First-principles data

Q: What does GW (G0W0 from PBE) give for ZnTe (F-43m) (at 1.5 GPa)?
A: The calculated band gap E_g is 2.4 eV.
Experiment gives ZnTe (cubic, F-43m) at ambient pressure a band gap of 2.25 eV (300 K).

Q: What does HSEsol give for Cu3AlRh2O6 (C2/m)?
A: The calculated band gap E_g is 2.6 eV.

Task: estimate the DFT (PBEsol) result for ordered Mg0.5Zn0.5 (Pmma).
Answer: calculated band gap E_g 0.0 eV
As measured, Mg0.5Zn0.5 (Pmma) has a band gap of 0 eV (oP4 (AuCd type), a metal, no gap).

Task: estimate the DFT (PBE) result for ordered Ge0.25Si0.75 (P3m1) (uniaxially strained by -1% along [0001]).
Answer: calculated band gap E_g 0.5 eV